Formula	Space group	Method	Average of the 6 shortest interatomic distances from the Rb site [Å]
RbLiTeBr₄Cl₂	No. 5	PBEsol	3.369